First-principles data

Formula, System, Theory, Remark, ¹⁷O quadrupolar coupling constant C_Q [MHz]
low-density a-InGaZnO4 (ρ = 5.24 g/cm³), "O atom (bonded to 2 In and 2 Zn; 3.78 Å from the defect) at interstitial H (charge -1; as H on metal; nearest metals Zn at 1.6 Å, Zn at 2.6 Å, Ga at 2.7 Å, Zn at 3.1 Å and In at 3.1 Å)", HSE06 on r2SCAN geometries, such values missed their lab check; a learned potential made the glass; usually not the lowest form at this charge, 2.40